First-principles data

La3Pd7Ge4 (space group C2/m) by r2SCAN => calculated band gap 0.0 eV
lithium indium aluminum sulfide (Li2InAlS4) (space group I-4, no. 82) by r2SCAN+rVV10 => ρ_calc 2.81 g cm⁻³, signed distance to the hull of all other phases (positive above) 1 meV per atom, E_coh 4.04 eV/atom
cadmium zinc selenide (CdZn2Se3) (space group Cmc21, no. 36), (010) face by r2SCAN+rVV10 => γ_surf 0.5 J m-2
calcium silver copper selenide (Ca7Ag16CuSe16) (space group Cm, no. 8) by HSEsol => ΔE_f -0.9 eV/atom
Th-Ir compound ThIr3 (space group R-3m, no. 166), (01-12) face by r2SCAN => workfunction 4.2 eV
CaGeN2 (space group I-42d, no. 122) by r2SCAN+rVV10 => ΔE_f -0.9 eV/atom
palladium thallium phosphide (Pd5TlP) (space group P4/mmm, no. 123), (110) face, slab: large by r2SCAN => meta-GGA (r2SCAN) adsorption energy for *S -1.876 eV
anorpiment (diarsenic trisulfide) by G0W0@r2SCAN (with r2SCAN's spin-orbit coupling added) => calculated G0W0+SOC direct band gap 3.22 eV, calculated E_g,dir − E_g (G0W0+SOC) 0.24 eV
Cu3PO4 (space group P-3m1), (0001) surface by r2SCAN => E_vac − E_VBM 4.9 eV
titanium tetranitrate (space group P21/c, no. 14) by r2SCAN+rVV10 => modulus of elasticity in shear 7 GPa, Young's modulus of elasticity 19 GPa
V5P3N (space group P63/mcm, no. 193), compare: mixture by PBEsol => PBEsol equilibrium volume 11.15 Å^3/atom, formation energy calculated with the PBEsol functional -0.990 eV/atom, largest magnetic moment on any atom in GGA-PBEsol 0.00 μB
cobalt zinc silicide (Co7ZnSi16) (space group Fm-3m, no. 225), (110) face, spin-paired calculation by r2SCAN => γ_surf 1.8 J m-2
Mg15BeB144N16 (space group R3m) by r2SCAN => ρ_calc 2.59 g cm⁻³, signed distance to the hull of all other phases (positive above) 6 meV per atom, E_coh 6.09 eV/atom
BeP2 (space group C2/c) by r2SCAN => r2SCAN electronic dielectric constant 9.05
Mg2Ge3O8 (space group C2/m, no. 12) by HSE06 => magnetization M 0.0 μB per atom
Ga3CuAs2Te2 (space group P-4m2, no. 115), Ag interstitial defect by the study of a defect (r2SCAN+rVV10, against HSE06's band edges) => ΔE_f of the defect at midgap under optimal growth conditions for its formation 1.40 eV, energy to form the interstitial from its elemental reservoir at a mid-gap Fermi level 1.40 eV